DFT results

Task: estimate the r2SCAN+rVV10 result for monoclinic La₈As₂O₈Se [C2/m].
Answer: volume 21.9 Å³ per atom

Task: estimate the r2SCAN+rVV10 result for tetragonal AgHg₂AlTe₄ [I-42m].
Answer: volume 32.5 Å³ per atom

Task: estimate the r2SCANh result for monoclinic MgAl₂SiAs₄ [Pc] (remark: without LO-TO splitting).
Answer: top optical phonon 410 cm⁻¹

Q: What does r2SCAN give for monoclinic ZnGa₅Al₆Nb₃O₂₄ [Cm]?
A: The volume is 10.9 Å³ per atom.

Q: What does r2SCAN+rVV10 give for trigonal ScGeS₃ [P-31m]?
A: The energy of formation is -1.23 eV per atom.

Q: What does r2SCAN give for tetragonal Nb₂MoSe [P4/nmm]?
A: The bulk modulus is 74 GPa.

Task: estimate the Boltzmann equation in r2SCAN result for tetragonal CuZn₂Au₃Si₂Te₈ [P-4] (temperature: 300).
Answer: mean lattice thermal conductivity at 300 K by the Boltzmann equation in r2SCAN 0.34 W/(m K) and mean width of the phonons, as a share of their frequency, at 300 K by the Boltzmann equation in r2SCAN 7.65 %

Q: What does full matrix elements in PBEsol, on HSE06's bands give for 1T-tin(IV) selenide?
A: The electron mobility from full matrix elements is 90 cm²/(V s).

Q: What does r2SCAN+rVV10 give for ZrSeS2 [P21/m]?
A: The shear modulus is 24 GPa and the Young's modulus is 60 GPa.

Q: What does the bands' velocities (r2SCAN, with PBEsol's spin-orbit correction) give for orthorhombic ReTcB₄ [Pmmn] (spin-orbit: if heavy)?
A: The plasma energy in r2SCAN, with any correction for spin-orbit coupling is 5.55 eV.

Q: What does r2SCAN give for a (0001)-oriented surface of rhombohedral Al₆TeO₁₂ [R-3]?
A: The surface energy is 1.54 J/m².

Q: What does r2SCAN give for a (120)-oriented surface of orthorhombic BeSiP₂ [Pna2₁]?
A: The surface energy is 1.05 J/m².

Task: estimate the r2SCAN result for a (021)-oriented surface of orthorhombic Tm₅Pb₂Ge₂ [Cmce].
Answer: work function 3.83 eV

Q: What does HSE06 give for tetragonal ordered Sn₀.₅Si₀.₅O₂ [I4₁/amd]?
A: The calculated band gap is 4.25 eV.

Task: estimate the r2SCAN result for a (111)-oriented surface of cubic Nb₆RhAl [Pm-3].
Answer: surface energy 2.35 J/m²

Task: estimate the HSE06 result for GaAl3P4 [Cm].
Answer: calculated least direct gap 2.48 eV and calculated band gap with spin-orbit coupling 2.36 eV

Q: What does HSE06 give for Cs2ZnSnS4 [C2/c] (temperature: 300)?
A: The lattice thermal conductivity along c at 300 K by the Boltzmann equation in HSE06 is 0.33 W/(m K).

Q: What does r2SCAN give for orthorhombic KNa₅(O₂)₃ [Amm2]?
A: The shear modulus is 30 GPa and the Young's modulus is 75 GPa.

Task: estimate the perturbation theory (r2SCAN) result for orthorhombic ordered Cd₀.₅Zn₀.₅As₂ [F222] (temperature: 900, bands: hse06, carriers: holes, doping: 19).
Answer: electronic permittivity, as AMSET was given it 13.4

Task: estimate the r2SCAN result for rhombohedral PdAs₂Se₂ [R-3m] (spin-orbit: if heavy).
Answer: logarithmic mean energy of the phonons that couple in r2SCAN, with any correction for spin-orbit coupling 11.5 meV, London penetration depth without defects in r2SCAN, with any correction for spin-orbit coupling 81 nm, coherence length without defects in r2SCAN, with any correction for spin-orbit coupling 346 nm, spread of the superconducting gap over the Fermi surface in r2SCAN, with any correction for spin-orbit coupling 42 % and product of λ and the phonons' mean square energy in r2SCAN, with any correction for spin-orbit coupling 124 meV²

Task: estimate the r2SCAN+rVV10 result for a (100)-oriented surface of orthorhombic SrHfSnS₄ [Pnma].
Answer: surface energy 0.46 J/m²

Task: estimate the DD-r2SCANH result for rhombohedral Fe₈Al₁₈Si₅ [R-3].
Answer: calculated band gap 0.33 eV

Q: What does r2SCAN give for orthorhombic MoPt₂ [Immm]?
A: The net moment is 0.00 μB per atom.

Task: estimate the r2SCAN result for orthorhombic ZrTiN [Pmmn].
Answer: phonon-limited resistivity at 300 K along the best direction in r2SCAN, with any correction for spin-orbit coupling 28.65 μΩ cm